Calculated properties

According to PBEsol, ordered Mg0.2Zn0.8Te (I-4) has a max. Γ phonon freq. (computed cell) of 252.1 1/cm and a harmonic mean of the directional hole effective masses of 0.221 m_e.
At the r2SCAN level, CsTaOBr4 (C2) shows a max. Γ phonon freq. (computed cell) of 619.5 1/cm.
According to r²SCAN+D3(BJ), TeSeO4 (Pmc2_1) has a max. Γ phonon freq. (computed cell) of 886.6 1/cm.
According to MACE-MPA-0 (machine-learned potential), Ta4Zr (P-1) has a max. Γ phonon freq. (computed cell) of 137.8 1/cm.
According to r2SCAN, Rb2Ca2AsSb (P4mm) has a max. Γ phonon freq. (computed cell) of 241.4 1/cm.
At the SevenNet-l3i5 (machine-learned potential) level, LaPb3 (R-3m) shows a max. Γ phonon freq. (computed cell) of 100.6 1/cm.
At the LDA level, RbAuC2 (P4_2/mmc) (remark: doubtful: it relaxed to a cell whose proportions differ from the given one's by over 8%) shows a max. Γ phonon freq. (computed cell) of 2028 1/cm.
According to r2SCAN, La4Lu3ScO12 (P-1) has a max. Γ phonon freq. (computed cell) of 647.3 1/cm and an energy of mixing ΔE_mix (reference states: LaLuO3 and LaScO3, both in space group Pnma) of 5.847 meV atom⁻¹.